First-principles data

We ran rev-vdW-DF2 on the inverse Heusler Mn2FeGa(110) surface (F-43m, no. 216) (8.0 Å film) (remark: doubtful) and found that its vacuum work function is 4.88 eV. When the CsRbAu2(110) surface (Amm2, no. 38) (12.1 Å film) is calculated with r²SCAN, the specific surface energy is 0.19 J/m2. When Ca5Ag (C2/m, no. 12) is calculated with GGA-PBEsol (remark: without LO-TO splitting), the ω_max(Γ) is 173 cm-1. When γ-CuMoO4 is calculated with M08-SO (remark: doubtful: the run may have ended in a false, metastable or unconverged electronic or spin state), the calculated maximum gap around the Fermi energy is 7.013 eV and the calculated HOMO-LUMO energy gap ΔEHL is 7.013 eV. When Cd5Zn5S8Te2 (P1, no. 1) is calculated with DD-r2SCANH, the calculated maximum gap around the Fermi energy is 1.782 eV and the calculated HOMO-LUMO energy gap ΔEHL is 1.782 eV. We ran GGA-PBEsol on Fe3Co2Ga3 (R3m, no. 160) and found that its unit-cell parameter a is 3.995 Å and its lattice parameter c is 19.67 Å. We ran rMS-RPBEl on V_{Ga}^× (next to 3 Ga, 3 Hf and 8 Pd) in HfPd3Ga2 (P-3m1, no. 164) (36-atom cell, from the pure elements) (remark: doubtful: it includes the strain energy of another functional's geometry) and found that its defect formation enthalpy ΔHf is 1.43 eV. We ran r2SCAN+rVV10 on an ultrathin sheet of BaPb2C2O6F2 (R-3m, no. 166) (1 layer) and found that its ΔEf is -2.14 eV atom⁻¹. When Pd3PtCu4 (Im-3m) is calculated with HSE12s, the calculated VBM–CBM gap is 0.00 eV. We ran optPBE-vdW on the Hf4SnGe(101) surface (P4/mcc, no. 124) (8.4 Å film) and found that its average DOS within approximately ±0.2 eV of the Fermi level is 0.760 states/eV per atom. We ran HSE06+D3(BJ) on the InGaSSe(100) surface (Pmn21, no. 31) (7.7 Å film) and found that its electron affinity (EA) is 4.32 eV. When the (10-10) surface of TiTaAl (P63/mmc) (15.8 Å film) is calculated with HSE12, the average DOS within approximately ±0.2 eV of the Fermi level is 0.395 states/eV per atom. We ran HSE on the ZrPd2Si2(010) surface (Cmc21, no. 36) (11.2 Å film) (remark: doubtful: it includes the strain energy of another functional's geometry) and found that its specific surface energy is 1.94 J/m2. We ran DFT-LDA on CoAg2Al2 (Fmmm, no. 69) and found that its total magnetic moment per atom is 0.32 Bohr magnetons per atom. When FeCoPd4Ni5 (Cm) is calculated with optPBE-vdW (remark: doubtful: it includes the strain energy of another functional's geometry), the mixing energy relative to Co2Pd4Ni5 and Fe2Pd4Ni5 in the C2/m structure is -3.524 meV per atom. When V_{Au}^× (site 1 of 2) in AuGaTe2 (P1, no. 1) (32-atom cell, from the pure elements) is calculated with MACE-MPA-0 (machine-learned potential) (remark: doubtful: it includes the strain energy of another functional's geometry), the defect formation enthalpy ΔHf is 0.21 eV.